Simulation summary

Formula & Space group & Case & Functional & Remark & Substitution energy E_sub [eV] \\
\hline
BiInO₄ & P2/c, no. 13 & Ga incorporated on the In sublattice (Ga_{In}), 1 out of 4 & HSE06 hybrid DFT & doubtful: it includes the strain energy of another functional's geometry & -0.19 \\
Cu₂SrO₃ & Cmmm, no. 65 & Hf incorporated on the Sr sublattice (Hf_{Sr}), 1 out of 6 & PET-OMat-S (machine-learned potential) & - & -1.35 \\
Na & Im-3m & Bi substituting for Na, 1 in 32 & DFT-LDA & doubtful: it includes the strain energy of another functional's geometry & -1.31 \\
Ti₄C₂SSe & P-6m2, no. 187 & As incorporated on the S sublattice (As_{S}), 1 out of 4 & HSE06 hybrid DFT & - & 1.59 \\
AgPt₂Y₅ & Fmmm, no. 69 & Al incorporated on the Pt sublattice (Al_{Pt}), 1 out of 8 & HSE06 hybrid DFT & - & 2.26 \\
NiAs-type TiSe & - & Cd incorporated on the Ti sublattice (Cd_{Ti}), 1 out of 18 & SOGGA11 & - & 3.01 \\
SnSi₂Ge₃ & Pmm2, no. 25 & Ga incorporated on the Sn sublattice (Ga_{Sn}) (site 2 of 2), 1 out of 8 & r2SCAN meta-GGA & - & -0.20 \\
Al₄CuNiCo₂ & Pmm2, no. 25 & Ir incorporated on the Co sublattice (Ir_{Co}) (site 1 of 2), 1 out of 8 & SevenNet-l3i5 (machine-learned potential) & - & -0.76 \\
BiZnCu & - & Sn incorporated on the Bi sublattice (Sn_{Bi}) in a sheet, 1 out of 8 & DFT-LDA & doubtful: it includes the strain energy of another functional's geometry & 0.17 \\
LaSe₂ & P2₁/c, no. 14 & Te incorporated on the Se sublattice (Te_{Se}) (next to 1 Se), 1 out of 16 & HSE06 hybrid DFT & doubtful: it includes the strain energy of another functional's geometry & 0.55 \\
Mg₂SiO₄ & P-3m1, no. 164 & Re incorporated on the Mg sublattice (Re_{Mg}) (site 1 of 2), 1 out of 8 & DFT (PBEsol) & - & 8.28 \\
Al₂BP₂As & P3m1, no. 156 & Se incorporated on the P sublattice (Se_{P}) (next to 1 B), 1 out of 18 & vdW-DF-C09 & doubtful: it includes the strain energy of another functional's geometry & 0.73 \\
cubic ZrN & - & O incorporated on the N sublattice (O_{N}), 1 out of 27 & r2SCAN+D3(BJ)-ATM & - & -1.42 \\
kesterite ZnCu₂GeTe₄ & - & Ga incorporated on the Ge sublattice (Ga_{Ge}), 1 out of 5 & optB88-vdW & - & -0.67 \\
ZnCd₃S₃Se & Amm2, no. 38 & Au incorporated on the Cd sublattice (Au_{Cd}) (next to 2 S and 2 Se), 1 out of 12 & HSE06 hybrid DFT & - & 2.37 \\
HgZnTe2 & P1 & Al substituting for Zn (site 1 of 3), 1 in 6 & DFT (PBEsol) & doubtful & 0.65 \\
wolframite-type NbScO₄ & P2/c, no. 13 & Pb incorporated on the Sc sublattice (Pb_{Sc}), 1 out of 4 & HSE06 hybrid DFT & doubtful: it includes the strain energy of another functional's geometry & 8.53 \\
α-Y₂NCl₃ & - & S incorporated on the Cl sublattice (S_{Cl}) (3-fold site), 1 out of 12 & MACE-MPA-0 (machine-learned potential) & - & 1.81 \\
Y₅La₃S₈ & R-3m, no. 166 & Te incorporated on the S sublattice (Te_{S}) (next to 2 La and 4 Y), 1 out of 16 & vdW-DF3-opt1 & doubtful: it includes the strain energy of another functional's geometry & 2.10 \\
delta-Ni₂Al₃ & - & Si incorporated on the Ni sublattice (Si_{Ni}), 1 out of 18 & N12 & - & 1.23 \\
orthorhombic perovskite GaYO₃ & - & Cd incorporated on the Ga sublattice (Cd_{Ga}), 1 out of 8 & DFT (PBEsol) & - & 4.39 \\
ordered CdS₀.₅Se₀.₅ & P-1, no. 2 & P incorporated on the S sublattice (P_{S}) (site 1 of 2), 1 out of 9 & DFT (PBEsol) & - & 1.86 \\
N-phase NbNaO₃ & - & Hg incorporated on the Na sublattice (Hg_{Na}), 1 out of 8 & r2SCAN meta-GGA & - & 4.64 \\
In₃Se₄ & R-3m, no. 166 & Ca incorporated on the In sublattice (Ca_{In}) (3-fold site), 1 out of 12 & PET-OMat-S (machine-learned potential) & doubtful: it includes the strain energy of another functional's geometry & -2.37 \\